Relaxed structures from a DFT study of interstitial O near the interface of SiO2 on the polar faces of 4H-SiC

They can include metastable forms and reference structures, such as a clean host or a free molecule. Learned potentials proposed many of the starting structures, and made any amorphous part.

A periodic cell (C91H8O64Si120, charge +1, net moment 1 μB), relaxed in r2SCAN:
283
Lattice="11.0972 0 0 -0.4268 11.089 0 -0.8096 0.6209 25.9901" pbc="T T T"
C 4.036 4.625 0.461
C 4.911 1.629 0.632
C 0.918 5.285 0.64
C 3.144 7.621 0.584
C 10.829 0.108 0.748
C 7.934 1.033 0.726
C 1.863 2.375 0.739
C 6.134 6.86 0.668
C 8.254 9.021 0.69
C 2.298 10.554 0.737
C 9.977 3.043 0.758
C 7.009 3.877 0.756
C 9.146 6.058 0.788
C 0.159 8.285 0.784
C 5.282 9.818 0.762
Si 2.684 5.834 1.044
Si 3.605 2.891 1.204
Si 5.719 5.12 1.236
Si 6.571 2.166 1.338
Si 0.57 3.569 1.339
Si 7.827 7.317 1.334
Si 4.854 8.088 1.276
Si 1.875 8.814 1.313
Si 7.013 10.316 1.256
Si 4.01 11.039 1.345
Si 1.438 0.654 1.359
Si 8.711 4.31 1.37
Si -0.259 6.575 1.389
Si 9.961 9.496 1.36
Si 9.609 1.359 1.475
C 2.639 5.81 2.966
C 3.602 2.892 3.148
C 1.454 0.663 3.245
C 6.571 2.153 3.232
C 0.578 3.594 3.226
C 8.703 4.353 3.248
C 5.695 5.112 3.169
C 7.848 7.316 3.227
C 4.85 8.054 3.19
C 1.888 8.798 3.215
C 9.983 9.518 3.247
C 7.011 10.303 3.184
C 4.02 11.024 3.234
C 9.578 1.382 3.314
C -0.265 6.563 3.252
Si 4.331 6.308 3.495
Si 3.171 1.17 3.845
Si 5.288 3.39 3.836
Si 2.295 4.1 3.76
Si 1.444 7.067 3.792
Si 6.574 8.565 3.834
Si 6.156 0.427 3.855
Si 0.187 1.883 3.901
Si 8.281 2.628 3.882
Si 10.418 4.836 3.87
Si 7.418 5.597 3.851
Si 9.558 7.804 3.872
Si 3.59 9.294 3.857
Si 0.604 10.023 3.867
Si 8.711 10.747 3.889
O 3.848 6.178 5.129
C 2.306 4.088 5.7
C 1.437 7.081 5.713
C 6.636 8.613 5.742
C 6.174 0.425 5.755
C 3.19 1.178 5.753
C 0.197 1.885 5.78
C 8.301 2.631 5.768
C 5.317 3.406 5.75
C 10.454 4.843 5.756
C 7.507 5.591 5.75
C 9.58 7.819 5.759
C 3.621 9.292 5.764
C 0.633 10.028 5.765
C 8.742 10.768 5.773
C 4.815 6.455 6.089
Si 2.56 5.785 6.347
Si 1.487 0.668 6.401
Si 9.586 1.397 6.39
Si 6.595 2.14 6.389
Si 3.616 2.898 6.388
Si 0.62 3.6 6.377
Si 8.764 4.348 6.381
Si -0.253 6.583 6.368
Si 7.882 7.341 6.375
Si 1.91 8.795 6.389
Si 10.021 9.539 6.399
Si 7.048 10.315 6.407
Si 4.043 11.039 6.399
Si 5.889 5.038 6.481
Si 4.977 8.225 6.496
C 2.801 5.857 8.226
C -0.199 6.588 8.244
C 1.496 0.677 8.29
C 9.597 1.4 8.264
C 6.602 2.135 8.274
C 3.631 2.897 8.283
C 0.663 3.631 8.255
C 8.758 4.357 8.261
C 5.792 5.099 8.328
C 7.884 7.342 8.25
C 1.924 8.802 8.275
C 10.03 9.543 8.283
C 7.039 10.299 8.301
C 4.053 11.034 8.297
C 4.933 8.119 8.351
Si 9.181 6.117 8.847
Si 7.9 0.929 8.939
Si 1.929 2.407 8.933
Si 10.063 3.111 8.87
Si 7.04 3.844 8.898
Si 4.068 4.61 8.924
Si 1.064 5.351 8.909
Si 6.203 6.847 8.939
Si 3.215 7.591 8.922
Si 0.214 8.309 8.91
Si 8.319 9.059 8.923
Si 2.349 10.533 8.925
Si -0.645 11.274 8.92
Si 4.902 1.664 8.956
Si 5.341 9.829 8.982
C 10.076 3.103 10.728
C 7.018 3.846 10.734
C 9.183 6.126 10.693
C 7.903 0.932 10.847
C 1.93 2.418 10.835
C 4.059 4.622 10.828
C 1.079 5.354 10.816
C 6.193 6.84 10.821
C 3.215 7.575 10.825
C 0.214 8.304 10.798
C 8.316 9.054 10.815
C 2.348 10.532 10.811
C -0.647 11.283 10.81
C 4.902 1.664 10.883
C 5.335 9.809 10.867
Si 8.762 4.361 11.139
Si 1.493 0.684 11.426
Si 5.796 5.098 11.42
Si -0.234 6.571 11.414
Si 7.908 7.309 11.422
Si 1.917 8.808 11.434
Si 10.035 9.552 11.418
Si 9.611 1.434 11.479
Si 6.63 2.166 11.489
Si 3.622 2.912 11.517
Si 0.629 3.63 11.471
Si 2.789 5.855 11.471
Si 4.924 8.074 11.492
Si 7.048 10.292 11.477
Si 4.039 11.014 11.509
C 8.766 4.348 12.86
C 1.498 0.688 13.28
C 5.836 5.087 13.297
C -0.261 6.542 13.314
C 7.925 7.279 13.313
C 1.899 8.805 13.305
C 10.039 9.567 13.285
C 6.641 2.181 13.417
C 0.589 3.636 13.421
C 2.805 5.868 13.372
C 4.939 8.064 13.43
C 7.045 10.289 13.359
C 4.036 10.991 13.422
C 9.607 1.461 13.453
C 3.604 2.931 13.476
Si 7.66 5.446 13.833
Si 8.379 2.887 13.918
Si 10.222 4.803 13.883
Si 1.444 7.083 13.915
Si 9.621 7.825 13.876
Si 0.64 10.055 13.905
Si 6.186 0.432 13.995
Si 3.182 1.158 13.986
Si 0.249 1.884 14.013
Si 5.367 3.419 13.992
Si 4.574 6.306 13.95
Si 6.684 8.535 13.995
Si 8.754 10.786 13.961
Si 2.268 4.205 14.06
Si 3.573 9.225 14.057
C 8.745 4.416 15.183
H 1.281 7.158 15.36
O 9.565 7.958 15.506
O 0.693 10.225 15.549
O 6.052 0.422 15.606
O 2.974 1.044 15.615
O 5.52 3.629 15.622
O 4.801 6.167 15.579
O 7.012 8.571 15.624
O 8.761 10.528 15.591
O 0.449 1.673 15.672
O 2.005 4.489 15.671
O 3.333 8.945 15.669
Si 1.549 0.557 16.245
Si 8.51 9.017 16.162
H 8.724 4.457 16.269
Si 5.19 4.917 16.552
H 10.412 1.763 17.123
Si 2.4 5.133 17.117
O 2.441 6.749 17.113
Si 3.082 8.245 17.131
Si 6.225 0.742 17.168
O 7.451 1.783 17.309
O 3.88 4.569 17.432
O 6.278 5.283 17.682
O 8.769 8.964 17.729
O 4.89 1.447 17.772
O 4.547 8.174 17.795
O 1.232 11.512 17.844
O 6.092 10.401 17.883
O 10.013 1.522 17.97
O 2.091 9.108 18.077
O 1.491 4.569 18.33
Si 8.6 2.151 18.387
O 8.719 3.772 18.517
Si 5.583 9.061 18.648
O 8.951 6.477 18.699
Si 8.393 7.98 18.953
Si 1.475 10.325 18.953
O 6.782 8.059 19.057
Si 4.558 2.211 19.168
O 2.994 2.597 19.29
Si 5.886 5.036 19.279
O 5.491 3.479 19.434
Si 8.703 5.074 19.485
O 0.055 10.017 19.649
Si 1.874 3.691 19.654
O 8.136 1.449 19.772
H 4.835 5.93 19.755
O 4.847 9.548 19.986
O 0.524 2.978 20.198
O 7.236 5.227 20.154
O 2.496 10.661 20.186
O 4.96 1.158 20.32
O 9.049 8.573 20.293
O 9.809 4.863 20.638
Si 4.05 10.754 20.68
Si 10.082 9.695 20.816
O 2.416 4.652 20.875
Si 8.652 1.162 21.27
Si -0.525 3.588 21.287
O 9.237 10.984 21.306
O 9.506 2.47 21.722
O 1.014 6.693 21.747
O -0.238 9.04 22.082
O 7.34 0.923 22.213
Si 1.623 5.245 22.163
O 4.512 10.641 22.233
O 0.393 4.208 22.497
Si 0.154 7.634 22.743
Si 5.61 11.513 23.059
O 9.905 6.807 23.171
O 2.511 5.515 23.494
O 5.2 1.558 23.82
O 1.101 7.897 24.044
O 8.747 4.452 24.068
O 4.105 3.693 24.198
O 3.91 8.178 24.239
O 9.725 2.031 24.305
O 5.069 5.987 24.287
O 6.655 8.252 24.252
O 2.354 10.115 24.297
O 8.694 10.367 24.326
O 6.145 10.661 24.316
O -0.025 11.25 24.318
O 2.6 1.588 24.356
Si 9.512 5.87 24.419
Si 3.668 5.168 24.567
Si 4.06 2.2 24.729
Si 2.41 8.56 24.723
Si 5.3 7.515 24.781
Si 7.298 9.668 24.821
Si 1.477 11.32 24.878
Si 9.607 11.628 24.869
Si 8.748 3.118 25.019
O -0.176 5.617 25.224
O 7.402 2.134 25.319
O 8.493 6.758 25.329
H 0.979 3.002 25.632
H 6.236 4.474 25.651
H -0.667 8.87 25.677
H 4.446 10.46 25.659

A periodic cell (C91H8O64Si120, charge +1, net moment 1 μB), relaxed in r2SCAN:
283
Lattice="11.0972 0 0 -0.4268 11.089 0 -0.8096 0.6209 25.9901" pbc="T T T"
C 4.07 4.668 0.489
C 4.951 1.676 0.605
C 3.177 7.648 0.61
C 10.866 0.137 0.748
C 7.97 1.065 0.723
C 1.896 2.436 0.727
C 0.972 5.323 0.712
C 6.169 6.893 0.69
C 8.292 9.051 0.693
C 2.341 10.641 0.697
C 10.016 3.074 0.778
C 7.038 3.923 0.763
C 9.195 6.091 0.808
C 0.197 8.304 0.8
C 5.313 9.841 0.767
Si 3.641 2.93 1.206
Si 2.75 5.871 1.154
Si 1.918 8.9 1.244
Si 1.471 0.722 1.34
Si 6.606 2.208 1.328
Si 5.742 5.163 1.284
Si 7.863 7.349 1.347
Si 4.881 8.112 1.318
Si 7.043 10.343 1.256
Si 4.06 11.097 1.323
Si 0.604 3.607 1.375
Si 8.738 4.339 1.381
Si -0.214 6.601 1.441
Si 9.998 9.523 1.363
Si 9.641 1.385 1.484
C 3.647 2.902 3.141
C 2.748 5.77 3.117
C 2.016 9.236 3.065
C 1.469 0.8 3.223
C 6.617 2.188 3.219
C 5.721 5.142 3.191
C 7.889 7.335 3.233
C 4.863 8.094 3.204
C 10.032 9.533 3.247
C 7.049 10.325 3.181
C 4.117 11.143 3.202
C 9.604 1.399 3.323
C 0.607 3.637 3.261
C 8.711 4.354 3.255
C -0.267 6.513 3.291
Si 6.215 0.48 3.849
Si 3.211 1.21 3.838
Si 5.321 3.407 3.834
Si 2.359 4.068 3.815
Si 4.42 6.357 3.831
Si 6.593 8.581 3.829
Si 3.703 9.457 3.816
Si 0.612 10.199 3.831
Si 0.198 1.943 3.915
Si 8.296 2.64 3.885
Si 10.39 4.813 3.897
Si 7.431 5.609 3.853
Si 9.604 7.811 3.902
Si 8.738 10.756 3.89
Si 1.404 6.672 4.017
O 1.807 8.204 3.994
C 6.176 0.411 5.745
C 3.193 1.154 5.747
C 5.315 3.371 5.74
C 2.349 4.072 5.738
C 7.437 5.587 5.748
C 4.432 6.327 5.738
C 6.589 8.554 5.731
C 3.612 9.305 5.717
C 0.63 10.027 5.729
C 0.2 1.881 5.791
C 8.291 2.613 5.769
C 10.414 4.806 5.78
C 9.596 7.785 5.783
C 8.728 10.74 5.772
C 1.447 6.884 5.885
Si 1.896 8.723 6.296
Si 1.491 0.649 6.397
Si 9.58 1.38 6.387
Si 6.585 2.123 6.382
Si 3.623 2.86 6.392
Si 0.635 3.601 6.391
Si 8.709 4.335 6.385
Si 5.725 5.1 6.366
Si -0.257 6.511 6.442
Si 7.865 7.316 6.367
Si 4.875 8.058 6.359
Si 10.026 9.519 6.388
Si 7.018 10.266 6.393
Si 4.04 11.008 6.385
Si 2.772 5.763 6.451
C 7.857 7.317 8.245
C 1.902 8.765 8.238
C 1.481 0.652 8.288
C 9.576 1.375 8.262
C 6.578 2.109 8.266
C 3.617 2.862 8.294
C 0.643 3.609 8.271
C 8.721 4.338 8.263
C 5.724 5.094 8.253
C 2.77 5.8 8.328
C -0.239 6.549 8.298
C 4.88 8.049 8.26
C 10.016 9.52 8.276
C 7.014 10.264 8.286
C 4.035 11.001 8.283
Si 7.875 0.899 8.925
Si 1.913 2.378 8.935
Si 10.036 3.088 8.866
Si 6.988 3.837 8.854
Si 1.05 5.32 8.942
Si 9.145 6.092 8.862
Si 6.158 6.816 8.897
Si 3.184 7.545 8.918
Si 0.202 8.279 8.903
Si 8.3 9.029 8.909
Si 5.309 9.764 8.925
Si 2.33 10.487 8.903
Si -0.66 11.247 8.913
Si 4.883 1.626 8.951
Si 4.043 4.577 8.951
C 10.05 3.077 10.728
C 6.98 3.829 10.704
C 9.149 6.101 10.704
C 7.877 0.905 10.835
C 1.907 2.391 10.841
C 4.041 4.586 10.85
C 1.048 5.323 10.845
C 6.16 6.813 10.795
C 3.189 7.551 10.828
C 0.193 8.278 10.797
C 8.295 9.028 10.805
C 5.309 9.765 10.83
C 2.325 10.501 10.799
C -0.669 11.258 10.805
C 4.879 1.629 10.878
Si 8.723 4.338 11.129
Si 1.471 0.656 11.422
Si 5.769 5.078 11.416
Si -0.265 6.546 11.421
Si 7.872 7.286 11.414
Si 1.892 8.783 11.434
Si 10.011 9.527 11.413
Si 9.584 1.409 11.473
Si 6.602 2.146 11.472
Si 3.599 2.881 11.525
Si 0.601 3.604 11.483
Si 2.762 5.828 11.478
Si 4.895 8.045 11.48
Si 7.017 10.263 11.456
Si 4.017 10.978 11.491
C 8.741 4.314 12.852
C 1.478 0.658 13.277
C 5.818 5.063 13.292
C -0.287 6.517 13.322
C 7.898 7.253 13.307
C 1.877 8.779 13.307
C 10.016 9.541 13.281
C 7.02 10.262 13.342
C 9.585 1.433 13.447
C 6.619 2.157 13.403
C 0.566 3.607 13.43
C 2.784 5.842 13.38
C 4.918 8.037 13.42
C 4.018 10.96 13.41
C 3.583 2.901 13.481
Si 7.636 5.421 13.829
Si 8.354 2.86 13.913
Si 10.194 4.776 13.881
Si 4.554 6.283 13.949
Si 1.419 7.058 13.922
Si 9.593 7.801 13.876
Si 0.617 10.029 13.908
Si 6.165 0.409 13.986
Si 3.164 1.128 13.981
Si 0.227 1.855 14.015
Si 5.347 3.396 13.99
Si 6.659 8.512 13.99
Si 8.727 10.761 13.951
Si 2.246 4.18 14.07
Si 3.554 9.199 14.053
C 8.718 4.392 15.177
H 1.259 7.136 15.368
O 9.534 7.938 15.504
O 6.049 0.414 15.599
O 2.963 1.006 15.61
O 5.513 3.611 15.618
O 4.795 6.15 15.575
O 6.986 8.556 15.62
O 0.67 10.199 15.552
O 8.733 10.51 15.581
O 0.438 1.646 15.67
O 1.989 4.468 15.682
O 3.325 8.925 15.666
Si 1.537 0.531 16.245
Si 8.484 9.002 16.16
H 8.698 4.436 16.263
Si 5.187 4.9 16.549
H 10.413 1.761 17.111
Si 2.397 5.12 17.123
O 2.444 6.736 17.112
Si 3.085 8.232 17.133
Si 6.223 0.738 17.162
O 7.453 1.775 17.308
O 3.878 4.552 17.428
O 6.278 5.272 17.673
O 8.754 8.962 17.725
O 4.888 1.45 17.76
O 4.551 8.165 17.794
O 1.235 11.499 17.843
O 6.083 10.397 17.883
O 10.018 1.526 17.962
O 2.1 9.099 18.08
O 1.497 4.566 18.346
Si 8.606 2.154 18.381
O 8.726 3.777 18.507
O 8.956 6.482 18.701
Si 5.581 9.056 18.652
Si 8.394 7.983 18.958
Si 1.484 10.318 18.956
O 6.782 8.057 19.064
Si 4.563 2.207 19.162
O 3.001 2.594 19.299
Si 5.893 5.03 19.273
O 5.499 3.474 19.429
Si 8.712 5.074 19.482
O 0.062 10.009 19.641
Si 1.888 3.692 19.671
H 4.841 5.925 19.746
O 8.152 1.461 19.772
O 4.845 9.538 19.993
O 7.242 5.224 20.146
O 0.538 2.981 20.218
O 2.503 10.661 20.189
O 4.976 1.149 20.305
O 9.051 8.583 20.294
O 9.818 4.868 20.635
Si 4.059 10.753 20.685
Si 10.093 9.7 20.814
O 2.436 4.654 20.888
Si 8.671 1.174 21.269
Si -0.512 3.603 21.3
O 9.259 10.998 21.3
O 9.518 2.483 21.732
O 1.053 6.713 21.748
O -0.218 9.053 22.077
O 7.359 0.928 22.204
Si 1.648 5.261 22.174
O 4.527 10.659 22.237
O 0.407 4.234 22.505
Si 0.202 7.66 22.747
Si 5.631 11.531 23.058
O 9.968 6.827 23.198
O 2.528 5.536 23.509
O 5.242 1.599 23.804
O 1.154 7.939 24.038
O 8.827 4.491 24.097
O 4.149 3.746 24.197
O 2.644 1.637 24.302
O 9.771 2.066 24.314
O 5.092 6.03 24.298
O 3.954 8.225 24.258
O 6.697 8.274 24.27
O 2.393 10.149 24.317
O 8.725 10.401 24.326
O 6.171 10.683 24.316
O 0.011 11.284 24.301
Si 9.588 5.907 24.459
Si 3.693 5.212 24.587
Si 4.098 2.247 24.707
Si 2.453 8.591 24.741
Si 5.336 7.55 24.807
Si 7.331 9.699 24.826
Si 1.518 11.381 24.847
Si 9.645 11.656 24.867
Si 8.799 3.151 25.035
O 7.449 2.167 25.319
O -0.098 5.697 25.282
O 8.552 6.791 25.355
H 1.003 3.092 25.622
H 6.256 4.537 25.658
H -0.658 8.832 25.696
H 4.478 10.462 25.664

A periodic cell (C91H8O64Si120, charge +2), relaxed in r2SCAN:
283
Lattice="11.0972 0 0 -0.4268 11.089 0 -0.8096 0.6209 25.9901" pbc="T T T"
C 4.038 4.625 0.465
C 4.912 1.626 0.632
C 3.147 7.619 0.587
C 10.832 0.106 0.745
C 7.937 1.032 0.721
C 1.866 2.374 0.737
C 0.923 5.285 0.651
C 6.137 6.859 0.668
C 8.257 9.02 0.686
C 2.3 10.553 0.736
C 9.981 3.04 0.757
C 7.011 3.875 0.756
C 9.152 6.057 0.784
C 0.163 8.284 0.782
C 5.284 9.815 0.764
Si 2.695 5.835 1.05
Si 3.608 2.889 1.2
Si 5.721 5.119 1.228
Si 7.017 10.315 1.245
Si 6.572 2.163 1.331
Si 0.572 3.566 1.335
Si 7.832 7.317 1.323
Si 4.856 8.085 1.271
Si 1.877 8.814 1.309
Si 4.011 11.037 1.341
Si 1.44 0.652 1.353
Si 8.716 4.307 1.361
Si -0.256 6.576 1.387
Si 9.964 9.496 1.352
Si 9.612 1.356 1.468
C 2.653 5.812 2.997
C 3.604 2.89 3.149
C 1.456 0.661 3.244
C 6.573 2.15 3.23
C 0.582 3.593 3.226
C 8.707 4.35 3.244
C 5.701 5.11 3.175
C 7.853 7.315 3.221
C 4.852 8.051 3.197
C 1.89 8.798 3.216
C 9.986 9.517 3.244
C 7.013 10.302 3.18
C 4.021 11.022 3.234
C 9.58 1.38 3.311
C -0.259 6.561 3.252
Si 4.346 6.306 3.498
Si 6.157 0.424 3.849
Si 3.171 1.168 3.841
Si 5.291 3.384 3.829
Si 2.296 4.094 3.759
Si 7.428 5.596 3.835
Si 1.446 7.071 3.792
Si 6.58 8.564 3.817
Si 0.188 1.88 3.895
Si 8.284 2.625 3.875
Si 10.421 4.834 3.862
Si 9.563 7.804 3.864
Si 3.591 9.295 3.853
Si 0.605 10.023 3.863
Si 8.712 10.745 3.88
O 3.897 6.18 5.219
C 5.318 3.406 5.75
C 2.3 4.082 5.698
C 7.521 5.599 5.741
C 1.432 7.084 5.712
C 6.642 8.601 5.731
C 6.171 0.422 5.752
C 3.189 1.179 5.752
C 0.194 1.879 5.777
C 8.3 2.628 5.765
C 10.453 4.843 5.751
C 9.582 7.821 5.755
C 3.62 9.29 5.766
C 0.633 10.028 5.763
C 8.738 10.76 5.769
C 4.9 6.475 6.074
Si 1.486 0.667 6.402
Si 9.582 1.394 6.391
Si 6.597 2.133 6.389
Si 3.615 2.895 6.392
Si 0.61 3.591 6.377
Si 8.771 4.337 6.381
Si 2.494 5.766 6.368
Si -0.262 6.583 6.367
Si 7.894 7.343 6.378
Si 1.907 8.799 6.394
Si 10.023 9.54 6.4
Si 7.044 10.322 6.411
Si 4.039 11.045 6.4
Si 5.926 5.01 6.481
Si 4.98 8.261 6.511
C 2.813 5.862 8.216
C -0.2 6.589 8.241
C 7.883 7.343 8.248
C 1.494 0.678 8.29
C 9.595 1.399 8.263
C 6.6 2.134 8.272
C 3.628 2.897 8.283
C 0.661 3.631 8.252
C 8.758 4.358 8.257
C 5.783 5.108 8.329
C 1.921 8.803 8.276
C 10.028 9.544 8.282
C 7.036 10.298 8.3
C 4.05 11.036 8.296
C 4.929 8.116 8.358
Si 9.181 6.118 8.848
Si 7.9 0.929 8.943
Si 1.926 2.405 8.936
Si 10.061 3.107 8.873
Si 7.046 3.837 8.893
Si 4.061 4.604 8.929
Si 1.056 5.349 8.911
Si 6.207 6.854 8.947
Si 3.207 7.596 8.929
Si 0.211 8.312 8.913
Si 8.319 9.062 8.926
Si 2.345 10.536 8.93
Si -0.647 11.274 8.923
Si 4.899 1.665 8.961
Si 5.338 9.839 8.987
C 10.074 3.105 10.727
C 7.011 3.853 10.73
C 9.181 6.129 10.691
C 7.899 0.935 10.846
C 1.927 2.418 10.834
C 4.055 4.624 10.826
C 1.079 5.356 10.812
C 6.19 6.843 10.821
C 3.211 7.576 10.825
C 0.21 8.306 10.796
C 8.313 9.056 10.814
C 2.345 10.534 10.811
C -0.651 11.285 10.809
C 4.897 1.665 10.882
C 5.331 9.809 10.867
Si 8.764 4.366 11.134
Si 1.489 0.685 11.429
Si 5.79 5.103 11.424
Si -0.235 6.576 11.415
Si 7.907 7.313 11.426
Si 1.912 8.811 11.438
Si 10.032 9.555 11.421
Si 9.608 1.435 11.484
Si 6.623 2.165 11.492
Si 3.617 2.912 11.523
Si 0.628 3.629 11.473
Si 2.785 5.857 11.475
Si 4.919 8.077 11.499
Si 7.045 10.294 11.481
Si 4.033 11.015 11.514
C 8.751 4.344 12.856
C 1.494 0.689 13.279
C 5.829 5.088 13.295
C -0.266 6.542 13.31
C 7.92 7.279 13.312
C 1.894 8.806 13.305
C 10.035 9.568 13.284
C 6.634 2.182 13.414
C 0.583 3.637 13.416
C 2.799 5.869 13.371
C 4.934 8.065 13.429
C 7.04 10.29 13.358
C 4.031 10.991 13.422
C 9.602 1.461 13.452
C 3.598 2.932 13.475
Si 7.65 5.448 13.832
Si 8.371 2.883 13.918
Si 10.219 4.802 13.876
Si 1.439 7.084 13.917
Si 9.616 7.826 13.878
Si 0.636 10.057 13.909
Si 6.18 0.432 13.999
Si 3.177 1.159 13.989
Si 0.245 1.884 14.016
Si 5.361 3.42 13.996
Si 4.568 6.308 13.955
Si 6.68 8.536 13.998
Si 8.749 10.786 13.965
Si 2.262 4.206 14.064
Si 3.568 9.225 14.063
C 8.741 4.417 15.172
H 1.272 7.156 15.362
O 9.56 7.958 15.505
O 0.688 10.229 15.549
O 6.049 0.426 15.606
O 2.97 1.044 15.615
O 5.52 3.633 15.621
O 4.8 6.168 15.577
O 7.009 8.57 15.623
O 8.757 10.527 15.591
O 0.448 1.677 15.67
O 1.995 4.493 15.669
O 3.327 8.942 15.668
Si 8.507 9.017 16.168
Si 1.545 0.56 16.251
H 8.727 4.463 16.259
Si 5.186 4.918 16.557
H 10.416 1.778 17.136
Si 2.393 5.134 17.12
O 2.437 6.75 17.108
Si 3.079 8.245 17.137
Si 6.225 0.742 17.172
O 7.452 1.782 17.306
O 3.873 4.567 17.425
O 6.274 5.285 17.683
O 8.768 8.964 17.732
O 4.89 1.445 17.775
O 4.546 8.173 17.793
O 1.229 11.514 17.847
O 6.094 10.396 17.877
O 10.011 1.52 17.974
O 2.088 9.111 18.076
O 1.486 4.567 18.331
Si 8.599 2.153 18.388
O 8.72 3.775 18.51
Si 5.582 9.059 18.648
O 8.951 6.478 18.697
Si 8.392 7.98 18.958
Si 1.472 10.326 18.956
O 6.78 8.057 19.057
Si 4.556 2.211 19.171
O 2.992 2.595 19.287
Si 5.886 5.037 19.283
O 5.489 3.48 19.432
Si 8.704 5.074 19.482
O 0.05 10.018 19.647
Si 1.873 3.688 19.655
O 8.131 1.453 19.773
H 4.834 5.931 19.758
O 4.844 9.55 19.983
O 0.524 2.975 20.202
O 7.238 5.226 20.153
O 2.493 10.661 20.189
O 4.957 1.159 20.325
O 9.046 8.574 20.297
O 9.81 4.863 20.635
Si 4.047 10.754 20.68
Si 10.08 9.698 20.815
O 2.417 4.65 20.874
Si 8.651 1.165 21.269
Si -0.526 3.59 21.286
O 9.236 10.988 21.308
O 9.502 2.474 21.726
O 1.024 6.699 21.745
O -0.237 9.045 22.082
O 7.341 0.923 22.217
Si 1.623 5.246 22.158
O 4.51 10.638 22.233
O 0.391 4.214 22.498
Si 0.16 7.639 22.735
Si 5.61 11.51 23.055
O 9.918 6.807 23.172
O 2.51 5.515 23.494
O 5.203 1.552 23.825
O 1.104 7.901 24.045
O 8.758 4.455 24.073
O 4.109 3.693 24.204
O 3.914 8.176 24.242
O 9.732 2.03 24.304
O 5.073 5.983 24.291
O 6.663 8.245 24.254
O 2.366 10.116 24.303
O 8.698 10.364 24.324
O 6.144 10.656 24.316
O -0.021 11.242 24.317
O 2.598 1.59 24.358
Si 9.528 5.871 24.417
Si 3.669 5.168 24.56
Si 4.061 2.197 24.724
Si 2.414 8.559 24.718
Si 5.304 7.513 24.776
Si 7.301 9.666 24.813
Si 1.48 11.319 24.873
Si 9.61 11.625 24.861
Si 8.754 3.117 25.013
O -0.161 5.619 25.234
O 7.406 2.135 25.317
O 8.51 6.762 25.329
H 0.982 3.001 25.63
H 6.234 4.475 25.651
H -0.662 8.867 25.676
H 4.445 10.453 25.66
